First-principles data

| crystal | space group | system | theory | result | experimental value |
|---|---|---|---|---|---|
| epsilon-cobalt monosilicide | - | - | r2SCAN+rVV10 | D_calc 6.90 g/cm³; cohesive energy 5.41 eV per atom; total DOS at the Fermi energy 0.141 per eV per atom | density 6.571 g/cm³ (FeSi type, X-ray) |
| MnCoSi | P-3m1 | - | r2SCAN+rVV10 | D_calc 7.27 g/cm³; E_compound − E_competing phases 77 meV/atom; cohesive energy 4.82 eV per atom; total DOS at the Fermi energy 0.27 per eV per atom | - |
| orthorhombic BaAg2SnS4 | I222, #23 | - | r²SCAN | D_calc 4.90 g/cm³; E_compound − E_competing phases -44 meV/atom; cohesive energy 3.79 eV per atom | density 4.99 g/cm³ (orthorhombic, single crystal, X-ray density) |
| Mo3SI4 | C2/m | no spin | r²SCAN | D_calc 4.87 g/cm³; cohesive energy 3.65 eV per atom | - |
| cubic Y2MgSe4 | Fd-3m, #227 | - | r2SCAN+rVV10 | D_calc 4.42 g/cm³; E_compound − E_competing phases 7 meV/atom; cohesive energy 5.02 eV per atom | - |
| cotunnite-type PbBr2 | Pnma | - | optB86b-vdW | D_calc 6.69 g/cm³; E_compound − E_competing phases -345 meV/atom | density 6.66 g/cm³ (298 K) |
| tetragonal KLaS4 | I-42d, #122 | - | r²SCAN | D_calc 2.99 g/cm³; E_compound − E_competing phases 52 meV/atom; cohesive energy 4.20 eV per atom | - |
| NiFeO(PO4) | Pnma | - | r²SCAN | D_calc 4.36 g/cm³; E_compound − E_competing phases -19 meV/atom; cohesive energy 5.29 eV per atom | - |
| tetragonal CrRu2O6 | P4_2/mnm, #136 | - | r2SCAN+U | D_calc 6.24 g/cm³; E_compound − E_competing phases -6 meV/atom; total DOS at the Fermi energy 0.28 per eV per atom | - |
| Np2AsPo | R-3m | - | GGA-PBE | D_calc 10.82 g/cm³; cohesive energy 4.41 eV per atom; total DOS at the Fermi energy 1.85 per eV per atom | - |
| hexagonal ScBC | P6_3/mmc, #194 | - | r²SCAN | D_calc 4.20 g/cm³; E_compound − E_competing phases 42 meV/atom; total DOS at the Fermi energy 0.11 per eV per atom | - |
| monoclinic KBiP2Se6 | P2_1, #4 | - | GGA-PBE | D_calc 4.44 g/cm³; E_compound − E_competing phases -22 meV/atom; cohesive energy 3.02 eV per atom | - |
| rhombohedral NaYTe2 | R-3m, #166 | - | r²SCAN | D_calc 4.80 g/cm³; E_compound − E_competing phases -103 meV/atom; cohesive energy 4.02 eV per atom | - |
| BaSO4 | Cmcm | - | GGA-PBE | D_calc 3.69 g/cm³; E_compound − E_competing phases 12 meV/atom; cohesive energy 5.13 eV per atom | BaSO4 (Pnma): cohesive energy 2929 kJ/mol (298 K, enthalpy of atomisation at 298.15 K); BaSO4 (barite, Pnma): density 4.499 g/cm³ (listed as specific gravity) |
| cubic Li5Mn3Sb4 | P-43m, #215 | - | r²SCAN | D_calc 4.21 g/cm³; cohesive energy 2.81 eV per atom; total DOS at the Fermi energy 0.195 per eV per atom | - |
| tetragonal CoPa2O6 | I4_1/acd, #142 | - | r2SCAN+U | D_calc 9.20 g/cm³; E_compound − E_competing phases 5 meV/atom | - |
| rhombohedral ordered Rb1.5K1.5AgO | R-3m, #166 | - | r2SCAN+rVV10 | D_calc 3.30 g/cm³; E_compound − E_competing phases 110 meV/atom; cohesive energy 2.33 eV per atom | - |
| half-Heusler LuNiSb | F-43m | - | GGA-PBE | D_calc 9.56 g/cm³; E_compound − E_competing phases -168 meV/atom; cohesive energy 4.73 eV per atom | - |
| hexagonal LaAuSn | P6_3mc, #186 | - | r²SCAN | D_calc 9.54 g/cm³; E_compound − E_competing phases -80 meV/atom; cohesive energy 4.49 eV per atom; total DOS at the Fermi energy 0.11 per eV per atom | - |
| hexagonal BaAgP | P-6m2, #187 | - | r2SCAN+rVV10 | D_calc 5.93 g/cm³; cohesive energy 3.85 eV per atom | - |
| tetragonal LuRu4B4 | P4_2/nmc, #137 | - | GGA-PBE | D_calc 9.91 g/cm³; E_compound − E_competing phases 46 meV/atom; cohesive energy 6.67 eV per atom; total DOS at the Fermi energy 0.66 per eV per atom | LuRu4B4 (I41/acd): density 10.03 g/cm³ (measured density) |
| cubic HoCu4Pb | F-43m, #216 | - | r²SCAN | D_calc 10.75 g/cm³; E_compound − E_competing phases 123 meV/atom; total DOS at the Fermi energy 0.45 per eV per atom | - |
| monoclinic TaCI | C2/m, #12 | - | r2SCAN+rVV10 | D_calc 9.10 g/cm³; cohesive energy 6.03 eV per atom; total DOS at the Fermi energy 0.158 per eV per atom | - |
| orthorhombic MnNi4P | Cmcm, #63 | - | r²SCAN | D_calc 7.94 g/cm³; E_compound − E_competing phases 76 meV/atom; cohesive energy 4.53 eV per atom; total DOS at the Fermi energy 0.78 per eV per atom | - |